DFT results

We ran B3LYP-D4/C-PCM on the first transition state in the aqueous cleavage of the Ge-F bond of [GeF4-F]⁻ by OH⁻ (3 further explicit waters, etchant at 1 mol/L, associative path; at this point: Ge-O forms and H transfer) (remark: continuum solvation is poor at so high a charge) and found that its Ge–F distance to the leaving group is 1.762 angstrom, its magnitude of the imaginary frequency ν‡ is 78 cm⁻¹, its length of the forming Ge–O bond is 3.367 angstrom and its angle between the forming bond and the leaving-group bond is 171 °. We ran B3LYP-D4/C-PCM on aqueous [GeF5-F]²⁻ (before any attack on the bond shown by the dash) (remark: continuum solvation is poor at so high a charge) and found that its Ge–F distance to the leaving group is 1.834 angstrom. When gaseous GeF2 is calculated with PBE0-D3(BJ), the Ge-F internuclear separation (center-ligand) is 1.742 angstrom, the IAO atomic charge at the Ge center is 1.09 e and the QTAIM charge on the central Ge is 1.46 e. When the third transition state in the aqueous cleavage of the Ge-F bond of Ge(OH)3-F by water (3 further explicit waters, in pure water, associative path; at this point: Ge-F breaks) is calculated with B3LYP-D4/C-PCM, the Ge–F distance to the leaving group is 2.524 angstrom and the magnitude of the imaginary frequency ν‡ is 126 cm⁻¹. We ran ωB97X-D3(BJ) on gaseous GeF2(OH)⁺ (singlet, cation of: difluoro(hydroxo)germanium) and found that its central atom–ligand distance d(Ge–F) is 1.656 angstrom, its interatomic distance d(Ge-O) is 1.679 angstrom, its angle F-Ge-F is 116 °, its smallest F–Ge–O bond angle is 119 ° and its largest F–Ge–O bond angle is 125 °. We ran ωB97X-D3(BJ) on gaseous GeF2Cl2⁺ (doublet, cation of: dichlorodifluorogermane) and found that its central atom–ligand distance d(Ge–F) is 1.671 angstrom, its central atom–ligand distance d(Ge–Cl) is 2.148 angstrom, its angle Cl-Ge-Cl is 78 °, its Cl–Ge–F angle is 115 ° and its angle F-Ge-F is 114 °. When the intermediate in the aqueous cleavage of the Ge-F bond of Ge(OH)3-F by OH⁻ (3 further explicit waters, etchant at 1 mol/L, associative path; at this point: adduct) is calculated with B3LYP-D4/C-PCM, the Ge–F distance to the leaving group is 1.903 angstrom. When the intermediate in the aqueous cleavage of the Ge-F bond of [GeF4-F]⁻ by OH⁻ (3 further explicit waters, etchant at 1 mol/L, associative path; at this point: adduct) is calculated with B3LYP-D4/C-PCM (remark: continuum solvation is poor at so high a charge), the Ge–F distance to the leaving group is 1.863 angstrom, the interatomic distance between Ge and O in the new bond is 1.858 angstrom and the angle θ between the newly formed bond and the bond to the leaving group (LG) is 91 °.